DFT results

HSE06 ΔSCF on r²SCAN geometries run on amorphous In-Ga mixed oxide with a molar In-to-Ga ratio of 1:2, In atom (neighbours O at 2.06, 2.06, 2.08 and 2.10 Å; nearest metal Ga at 3.09 Å; 3.54 Å from the defect) at an O vacancy (charge +2; the missing O was bonded to 4 In; nearest metals In at 2.0 Å, In at 2.2 Å, In at 2.5 Å, Ga at 3.2 Å and In at 3.5 Å) (remark: not checked against measurements; a learned potential made the glass; includes a lasting rearrangement of the glass; without the cell's charged background, about 0.2 eV higher per unit of positive charge) finished: core-level In 3d binding-energy shift (relative to its element's mean in the defect-free film) = 0.51 eV
rev-vdW-DF2 run on cyclo[CCCHCHCH] adsorbed on Al/Sc-terminated Al3Sc(111) finished: net Bader charge on the adsorbate = -2.07 e, work function change on adsorption (one adsorbate per 1.16 nm²) = -0.04 eV, highest harmonic wavenumber of the adsorbate = 3114 cm-1
HSE06 at r²SCAN's lattice run on β-Si3N4 (P63/m), P on Si's site next to interstitial H, charge 0, Cs symmetry, local vibrational mode: the highest of 3, mainly a stretch of N-H finished: harmonic wavenumber = 3669 cm-1
PBE0-D3(BJ)//ωB97X-D3(BJ) run on the gas-phase dissociative ionization e⁻ + AlHBr → AlBr + H⁺ + 2 e⁻ (remark: not checked against measurements) finished: thermochemical threshold energy at 0 K = 15.19 eV